First-principles data

* HfZrSe3Te (P3m1), neutral Hf vacancy, 24-atom cell, from the pure elements: SevenNet-0 (machine-learned potential) (remark: doubtful: it includes the strain energy of another functional's geometry) formation enthalpy 3.48 eV
* orthorhombic magnesium germanium nitride(100) surface (Pna21), slab thickness = 13.7 Å: LDA ionization potential 4.94 eV
* Lu2Si2O7 (C2/m), (110) surface, 10.6 Å film: PW91 (remark: doubtful: it includes the strain energy of another functional's geometry) surface energy σ 1.06 J/m2
* BiSbTe3 (R3m), two-dimensional (2D) nanosheet, 1-layer: LDA+SOC calculated smallest direct gap 0.546 eV
* GaVC2 (P63mc), (11-20) surface, 8.2 Å film: GGA-PBEsol ionization potential 4.48 eV
* In5AsSb4 (R3m), Te(Sb) center (site 3 of 4), x_Te = 25%: rSCAN mean density of states in a window of roughly ±0.4 eV centred on E_F 0.252 states/eV per atom
* rock-salt titanium mononitride(001) surface, slab thickness = 4.2 Å: GGA-PBEsol average nearest-neighbor distance 2.032 Å, separation of the film's two opposite outermost atomic planes 2.159 Å, shortest nearest-neighbor distance 2.032 Å
* SnSi2Ge3 (P3m1): MACE-MPA-0 (machine-learned potential) V/N 24.0 Å^3/atom
* hexagonal molybdenum ditelluride: rev-vdW-DF2 conduction-band effective mass 0.50 m_0
* WMoS2Te2 (P-6m2), neutral S(W) center, 24-atom supercell, referenced to the pure elements: GGA-PBE (remark: doubtful: it includes the strain energy of another functional's geometry) formation enthalpy 4.71 eV
* wurtzite CdS (P63mc), (11-20) surface, 8.4 Å film: PBE0@PBE conduction band minimum below the vacuum level 3.73 eV [observed: CdS (P63mc): electron affinity 4.5 eV]
* m-zirconium dioxide(001) surface, slab thickness = 5.3 Å: GGA-PBE conduction band minimum below the vacuum level 3.10 eV [observed: ZrO2 (phase not stated): electron affinity 2.4 eV]
* Ni3Sn-type Mg3Cd: GGA-PBE formation energy from the elements -0.08 eV/atom [observed: formation enthalpy -22 kJ/mol for Mg3Cd (D019)]
* WMoC (P21/c): GGA-PBE a-axis length 5.226 Å, unit-cell parameter b 4.749 Å, c-axis length 6.086 Å, mass density 12.83 g/cm³, average nearest-neighbor distance 2.109 Å, conventional unit cell angle β 90.35 degrees
* Ge3Si3N8 (C2), neutral Si vacancy (site 1 of 2), 28-atom cell: GGA-PBEsol mean outward displacement of first-shell atoms from the defect site 0.138 Å, maximum change in position of a host atom 0.214 Å
* Pt2Pd3, thin film exposing the (100) face, approximately 8 Å thick, {211} in cubic notation: GGA-PBEsol mean density of states in a window of roughly ±0.2 eV centred on E_F 2.074 states/eV per atom
* HfZr2TiO8 (Cmm2), neutral Ti(Zr) center (site 1 of 2), 24-atom supercell, referenced to the pure elements: r²SCAN (remark: doubtful: it includes the strain energy of another functional's geometry) formation enthalpy 1.67 eV
* Hf2GeSi3N8 (Cm): GGA-PBEsol harmonic average of the effective mass of holes over crystal directions 0.933 m_0
* Ti5MoIr6 (Pm), neutral H(i) center, 24-atom supercell, referenced to the pure elements: r²SCAN formation enthalpy 0.02 eV
* Hf2CN (Pm), vanadium on the Hf site (site 1 of 6), x_V = 8.33%: GGA-PBE mean density of states in a window of roughly ±0.4 eV centred on E_F 0.281 states/eV per atom
* Ti4CN3 (P4/mmm): GGA-PBEsol a-axis length 2.987 Å, c-axis length 8.459 Å
* Ag2Au (C2/c): r²SCAN formation energy from the elements -0.07 eV/atom
* B3PN2 (Cmc21): r²SCAN a-axis length 8.387 Å, unit-cell parameter b 4.797 Å, c-axis length 4.590 Å
* Sc2Ge2Se5 (P-3m1): LDA V/N 22.0 Å^3/atom